First-principles data

When the aqueous cleavage of the Si-O bond of Si(OSiH3)F2-OSiH3 (a cluster model of SiO2) by F⁻ (4 further explicit waters, etchant at 1 mol/L, associative path) is calculated with r2SCAN-D4/SMD//B3LYP-D4 (remark: this method missed its lab check), the relative Gibbs energy of the pre-reactive complex (25 °C, separated reactants as zero) is 12.4 kJ mol⁻¹, the ΔG_TS1 relative to the sum of the isolated reactants (Si–F bond making, T = 25 °C) is 13.9 kJ mol⁻¹, the G(first intermediate, adduct) − G(separated reactants) at 25 °C is -14.4 kJ mol⁻¹, the free energy of the second transition state (formation of the Si–O bond) relative to the isolated reactants at 25 °C is 8.8 kJ mol⁻¹, the ΔG of the second intermediate vs. separated reactants (adduct, 25 °C) is -2.0 kJ mol⁻¹ and the free energy of the third transition state (3 hydrogen transfers) relative to the isolated reactants at 25 °C is 21.3 kJ mol⁻¹.

We ran HSE06 at r2SCAN's lattice on a complex of a hydrogen interstitial and a beryllium vacancy in wurtzite BeO (charge 0, C1 symmetry) and found that its length of the defect's H-O bond is 0.987 Å and its H...O separation between the hydrogen of the defect and the closest acceptor it points towards is 2.018 Å.

We ran PBEsol ΔSCF on r2SCAN+rVV10 geometries on a Cl atom (bonded to Ta, and to W of the surface; one of 2 alike) of intact adsorbed TaCl5 on bare W(110) surface (coverage 0.88 per nm²) (remark: its lab check passed, but had no case like this; partly dissociated, with a bond stretched by over 18%; at best metastable, as a reacted form is lower) and found that its Cl 2p3/2 binding energy (referenced to the Fermi level, calibrated to one measured line) is 199.27 eV.

We ran harmonic transition-state theory on r2SCAN+rVV10//rev-vdW-DF2 on the reaction SiH2Cl2* → SiHCl2* + H* on Si-terminated CoSi2(111) precovered with 3.4 acac per nm² (1.49 nm² cell, acac: acetylacetonate) (remark: the same calculation in rev-vdW-DF2 missed its lab check on clean surfaces' barriers; the surface itself rearranges; the layer rearranges into a lower form than its reference; an adsorbed state may be short-lived; the layer has a lower arrangement that the search missed; counts from the reactant's rearranged layer; the top may be too high, as its layer is in a higher form than the reactant's) and found that its log10(k1/s⁻¹), forward step, T = 200 °C is -8.9, its log10(k1/s⁻¹), forward step, T = 300 °C is -5.2 and its log10(k1/s⁻¹), forward step, T = 400 °C is -2.6.

We ran HSE06 hybrid DFT on interstitial H near the interface of amorphous SiO2 on β-Ga2O3(-201) (5.9 Å into the amorphous SiO2 from interface 2, bonded to 1 O at charge +1, bonded to 1 Si at charge -1, Fermi level at the VBM of β-Ga2O3, against H2 molecules) (remark: one site in one model; not checked against measurements) and found that its E_form(q = 0) is 2.31 eV.

We ran HSE06 on r2SCAN+rVV10 geometries on rs-GaN with 4.17 cation% Mg and 2.08 cation% Ta (stress-free, one quasi-random Ga45Mg2TaN48 cell) (remark: this method missed its lab check) and found that its theoretical E_gap (counting any defect levels) is 1.93 eV.

When a Ga atom (bonded to 4 O; 3.81 Å from the defect) at an O vacancy with one H 3.1 Å away (charge -1; as H on metal; the missing O was bonded to 3 Ga; the metals nearest to the vacant site are Ga at 1.6 Å, Ga at 2.3 Å, Ga at 2.6 Å, Ga at 3.0 Å and Zn at 3.2 Å) in a-InGaZnO (In:Ga:Zn = 1:4:1) is calculated with HSE06 on r2SCAN geometries (remark: such values missed their lab check; a learned potential made the glass; it may ionize in a larger cell; metals trap two of the electrons, and in HSE06 such forms are almost never as stable as charge +1; includes a lasting rearrangement of the glass), the ⁷¹Ga quadrupole coupling constant (C_Q) is 37.1 MHz.

When an O atom (bonded to 3 In and 1 Zn; 3.19 Å from the defect) at an O vacancy with one H 3.7 Å away (charge +1; as H on metal; the missing O was bonded to 3 In and 1 Zn; the metals nearest to the vacant site are Zn at 1.6 Å, In at 2.1 Å, In at 2.6 Å, Zn at 3.0 Å and In at 3.0 Å) in a-InGaZnO (In:Ga:Zn = 5:1:3) is calculated with r2SCAN meta-GGA (remark: such values missed their lab check; a learned potential made the glass), the electric quadrupole coupling constant C_Q of the O-17 nucleus is 1.83 MHz and the EFG asymmetry parameter η is 0.67.

We ran HSE06 hybrid DFT on Ca_Mo in free-standing monolayer 2H-MoS2 (remark: such values missed their lab check) and found that its transition level ε(0/−) measured from the VBM is 1.06 eV, its transition level ε(0/−) measured down from the CBM is 1.16 eV and its (0/-1) charge transition level relative to the vacuum level is -5.31 eV.

We ran r2SCAN+rVV10 on the reaction OH* + H2O2 → OOH* + H2O (surface group's replacement) on hydroxylated rutile SnO2(110) with 4.7 terminal OH and 4.7 bridging OH per nm² (1.29 nm² cell) (remark: not checked against measurements; a lower path may exist; sensitive to the slab's thickness) and found that its forward reaction barrier from the adsorbed state is 1.09 eV, its ΔE‡ measured from the infinitely separated reactants is 0.43 eV and its reverse barrier from the adsorbed products is 1.00 eV.

We ran r2SCAN meta-GGA on Rh migration by the vacancy mechanism in MoP (P-6m2) (on P's site, paired with a vacancy of P) (remark: not checked against measurements; an upper bound; activation energies built on it missed their lab check) and found that its in-plane migration barrier, (001) plane is 1.95 eV, its Em (3D), upper bound is 3.28 eV and its highest transition-state energy among the impurity hops, referenced to the ground-state impurity–vacancy complex is 1.18 eV.

When perovskite-type BaTiO3 co-doped on the Ti sublattice with 1 Mg and 2 Nb per 8 formula units (lowest arrangement found, stress-free, space group Cm) is calculated with HSE06 on r2SCAN+rVV10 geometries (remark: not checked against measurements), the theoretical E_gap is 3.61 eV.

We ran HISS on Pt on Si's site next to Se on Si's site in diamond cubic Si (Fd-3m) (net spin 1 μB at charge +1 and 2 μB at charge 0) (remark: the spin is unsure) and found that its mass-weighted lattice relaxation ΔQ between the +1 and 0 charge states is 1.60 amu^½ Å and its largest shift in atomic position between the relaxed +1 and 0 charge states is 0.10 Å.

When an O atom (bonded to 3 In; 2.79 Å from the defect) at interstitial H (charge +1; as a hydroxyl; nearest metals In at 2.7 Å, In at 2.7 Å, In at 2.7 Å, In at 3.2 Å and In at 3.8 Å) in a-In2O3 is calculated with r2SCAN meta-GGA (remark: such values missed their lab check; a learned potential made the glass; the structure isn't a minimum in HSE06), the electric quadrupole coupling constant C_Q of the O-17 nucleus is 5.20 MHz and the EFG asymmetry parameter η is 0.24.

We ran PBEsol on HSE06 geometries on a C dangling bond (backed by three Si) with P in place of the C (charge 0; 0.3 Å into the 4H-SiC from the interface at the C face (000-1) of 4H-SiC; nearest its centre are P at 0.0 Å, Si at 2.2 Å and Si at 2.2 Å) in a stack of SiO2/4H-SiC (polar faces) (remark: atoms' shifts narrowly missed their lab check; one small model of the interface) and found that its defect-induced initial-state Si 2p binding-energy shift averaged over 3 atoms 2.2 Å from the defect center is 0.01 eV, its defect-induced O 1s XPS binding energy shift in the initial-state approximation for the one atom of the lower-valued of 2 types located 3.1 Å from the center of the defect is -0.13 eV, its defect-induced initial-state O 1s binding-energy shift averaged over 2 atoms 3.1 Å from the defect center (higher-valued of 2 site types at that distance) is -0.07 eV, its defect-induced initial-state C 1s binding-energy shift averaged over 3 atoms 3.1 Å from the defect center is -0.02 eV, its defect-induced initial-state C 1s binding-energy shift averaged over 3 atoms 3.2 Å from the defect center is -0.03 eV and its initial-state O 1s binding energy shift due to the defect, for a single atom 3.2 Å from the defect centre is -0.05 eV.

We ran HISS + transition-state theory with a kT/h prefactor on an O vacancy near the interface of amorphous Al2O3 on single-layer MoS2 (2.6 Å into the amorphous Al2O3 from interface 2, total charge +1, reaction: H in the O vacancy → the vacancy + H on a nearby anion) (remark: one path at one site in one model; not checked against measurements) and found that its log₁₀ of the forward reaction rate (s⁻¹) including zero-point energy at 125 °C is -14.8, its log₁₀ of the forward reaction rate (s⁻¹) including zero-point energy at 400 °C is -3.2, its log10 of the backward rate constant in s⁻¹, including ZPE correction, at 125 °C is 5.3 and its log10 of the backward rate constant in s⁻¹, including ZPE correction, at 400 °C is 8.6.

When the Σ3 (112)[1-10] symmetric tilt CSL boundary in CsCl-type RhAl with Rh substituted by Sn (substituting for Rh 1.4 Å from the boundary plane, one solute atom per 0.87 nm²) is calculated with r2SCAN meta-GGA (remark: not checked against measurements), the bulk-to-segregation-site energy difference for the solute, substitutional in bulk RhAl as reference (negative = exothermic segregation) is -1.78 eV.

When an In atom (bonded to 6 O; 3.35 Å from the defect) at an O vacancy (charge 0; the missing O was bonded to 3 In; nearest metals In at 1.7 Å, In at 2.0 Å, In at 2.2 Å, In at 3.2 Å and In at 3.3 Å) in indium gallium oxide (amorphous, 2 In per 1 Ga) is calculated with LAK on r2SCAN geometries (remark: such values missed their lab check, which had only other elements; a learned potential made the glass), the ¹¹⁵In C_Q is 215 MHz.

We ran HSE06 hybrid DFT on a complex of magnesium replacing aluminum and magnesium replacing aluminum in theta-Al2O3 (C2/m) (charge 0, spin 1, on the Al site with 6 O at a mean 1.93 Å and the Al site with 6 O at a mean 1.93 Å, about Ci symmetry, nucleus: Mg with 6 O at 1.96 to 2.13 Å, part of the defect, 2.13 Å from the atom with the most spin, mean of 2 alike) (remark: the isotropic part lacks core polarization) and found that its A_iso(²⁵Mg) is 0.97 MHz and its axial component b of the ²⁵Mg hyperfine tensor (A∥ = A_iso + 2b) is -0.16 MHz.

We ran rev-vdW-DF2 on an ordered monolayer of the carboxylic acid C13H23F3O2 (R-COOH → RCOO* + ½ H2, R = 12,12,12-trifluorododecyl) on bare TiN(100) (4.48 molecules per nm², 2 per cell) (remark: this kind of calculation missed its lab check; such changes were mostly too negative) and found that its ΔWF upon coating is 1.57 eV.

We ran r2SCAN+rVV10 on a neutral Sn atom on Ga's site in clean GaSb(110) (1.58 nm² cell) and found that its mean Sn–host bond length ⟨d⟩ at a site in the outermost atomic layer is 2.83 Å, its avg. Sn-host bond length (Sn in atomic layer 2) is 2.83 Å, its d_mean of the Sn–host bonds, Sn in the 3rd atomic layer is 2.82 Å, its mean length of the Sn atom's bonds to the host in the fourth atomic layer is 2.81 Å and its mean distance from tin in the sixth atomic layer to its bonded host neighbours is 2.83 Å.

We ran optB88-vdW//rev-vdW-DF2 on Al(CH3)2Cl on Al-terminated RuAl(100) with 13.0 F atoms per nm² preadsorbed (1.07 nm² cell) (remark: the same calculation in rev-vdW-DF2 missed its lab check on clean surfaces; the surface itself rearranges; the layer rearranges into a higher form than its reference, and a lower one may exist; an adsorbed state may be short-lived; it binds differently on the clean surface) and found that its change in adsorption energy relative to the clean surface (positive = weaker binding) is 0.12 eV.

We ran PBE0-D3(BJ)//ωB97X-D3(BJ) on the gas-phase dissociative electron attachment e⁻ + GeCl3(hfac) → GeCl2(hfac)⁻ (rearranged) + Cl (hfac: hexafluoroacetylacetonato) (remark: not checked against measurements) and found that its thermodynamic threshold energy at 0 K is -0.64 eV.

We ran CCSD(T)//ωB97X-D3(BJ) on the gas-phase dissociative electron attachment e⁻ + Ti(allyl)Cl3 → TiCl3 + allyl⁻ (remark: not checked against measurements; some of this molecule's thresholds have a large triples correction) and found that its thermodynamic threshold energy at 0 K is 1.56 eV.

When an adsorbed Mg monomer at a type-B step (triangular microfacet) on Rh(111) is calculated with transition-state theory on r2SCAN+rVV10 with PBEsol's prefactor (remark: this method missed its lab check on barriers; the slab's magnetism may be an artefact; the prefactor is assumed, and may be tenfold off), the frequency per pathway of exchange descent at the step edge at 25 °C is 11 s⁻¹, the frequency per pathway of exchange descent at the step edge at 100 °C is 2200 s⁻¹, the frequency per pathway of exchange descent at the step edge at 250 °C is 880000 s⁻¹ and the frequency per pathway of exchange descent at the step edge at 400 °C is 2.4e+07 s⁻¹.

We ran r2SCAN meta-GGA on an In atom (neighbours O at 2.11, 2.12, 2.17, 2.27 and 2.30 Å; H at 1.98 Å; nearest metal In at 3.18 Å; 1.97 Å from the defect) at an O vacancy holding one H (charge +1; as H on metal; the missing O was bonded to 3 In; nearest metals In at 2.0 Å, In at 2.1 Å, In at 2.4 Å, Ga at 3.1 Å and Zn at 3.3 Å) in a-InGaZnO (In:Ga:Zn = 2:3:1) (remark: not checked against measurements; a learned potential made the glass; without the cell's charged background, about 0.2 eV higher per unit of positive charge; with the core hole its sign may differ) and found that its initial-state In 1s core-level binding energy shift relative to the In average in the defect-free film is 0.13 eV and its initial-state contribution to the In 1s binding energy shift, referenced to the same atom with no defect present is 0.42 eV.

When the reaction Co(iPr-amd)2* → Co(CH3CH(CH2)NC(CH3)NCH(CH3)CH3)(iPr-amd)* + H* on Co/Si-terminated CoSi(100) precovered with 0.6 iPr-amd per nm² (1.56 nm² cell, iPr-amd: N,N'-diisopropylacetamidinate) is calculated with harmonic transition-state theory on optB88-vdW//rev-vdW-DF2 (remark: the same calculation in rev-vdW-DF2 missed its lab check on clean surfaces' barriers; the barrier may be far too high, as the path may not begin at the reactant's lowest pose; may be too fast, as any rise to the separated fragments isn't counted), the base-10 logarithm of the reaction probability per incident gas molecule at 300 °C, if not blocked by the layer is 0.0.

When unsaturated Si bond on an Si atom bonded to one Ge, one O and one Si near the interface of HfO2/SiO2 on Si0.75Ge0.25(001) with the in-plane lattice constant of Si (0.6 Å into the Si0.75Ge0.25 from interface 1, the upper (001) face of Si0.75Ge0.25 against SiO2, total charge 0, reaction: Si-H + H2S → Si-SH + H2) is calculated with r2SCAN + transition-state theory with a kT/h prefactor (remark: one path at one site in one model; an end point may not be fully relaxed; the products have a lower arrangement; not checked against measurements), the log10 of the backward rate constant in s⁻¹, including ZPE correction, at 125 °C is -15.4 and the log10 of the backward rate constant in s⁻¹, including ZPE correction, at 400 °C is -3.6.

We ran PBEsol ΔSCF on r2SCAN geometries on a complex of oxygen replacing nitrogen and beryllium replacing aluminum in AlN (charge 0, atom: Be with 3 N at 1.72 Å, part of the defect) (remark: such values missed their lab check, which had only other elements) and found that its Be 1s binding energy minus that of beryllium substituting for aluminum in charge state -1 is 0.87 eV.

We ran r2SCAN+rVV10 on a free-standing (112) film of 8 cation layers cut from tetragonal (P42/nmc) HfO2 (indexed on a 3.6 × 3.6 × 5.2 Å cell, at +3% biaxial strain, bare) (remark: not checked against measurements; it may have no barrier to the lower form; only metastable) and found that its effective CN in cation plane 1, numbered from the surface inward and averaged over both faces is 4.9, its effective CN in cation plane 2, numbered from the surface inward and averaged over both faces is 7.4 and its effective CN in cation plane 3, numbered from the surface inward and averaged over both faces is 6.7.

When a short-circuited capacitor of tetragonal P4mm PbTiO3 (001) between a SrO-terminated SrRuO3(001) bottom electrode and an Al(001) top electrode (17 cation planes thick, ending in TiO2, cubic perovskite SrRuO3 and fcc Al strained to fit the film, abrupt single-domain model, polarized away from the top interface, reached by spontaneous reversal from the opposite polarity, planes counted from the interface that the polarization points away from) is calculated with r2SCAN+rVV10 (remark: not checked against measurements; an electrode reconstructed), the out-of-plane polar cation–anion displacement in cation layer 13 is 0.30 Å, the out-of-plane polar cation–anion displacement in cation layer 14 is 0.39 Å, the out-of-plane polar cation–anion displacement in cation layer 15 is 0.28 Å, the out-of-plane polar cation–anion displacement in cation layer 16 is 0.34 Å and the out-of-plane polar cation–anion displacement in cation layer 17 is 0.21 Å.

We ran harmonic transition-state theory on RPBE//rev-vdW-DF2 on the dissociation of adsorbed Al(CH3)3 into adsorbed Al(CH3)2 and CH3 on Al-terminated Al3Ta(110) with 15.1 preadsorbed F atoms per nm² (1.4 nm² cell) (remark: the surface itself rearranges; the layer rearranges into a lower form than its reference; the layer has a lower arrangement that the search missed; counts from the reactant's rearranged layer; the top may be too high, as its layer is in a higher form than the reactant's; the search may have missed a lower arrangement of the layer; may include a further rebuilding of the surface; the path may rise further; only an estimate, as no saddle converged; may be too fast, as any rise to the separated fragments isn't counted) and found that its log10(k1/s⁻¹), forward step, T = 200 °C is 4.9, its log10(k1/s⁻¹), forward step, T = 300 °C is 6.3 and its log10(k1/s⁻¹), forward step, T = 400 °C is 7.2.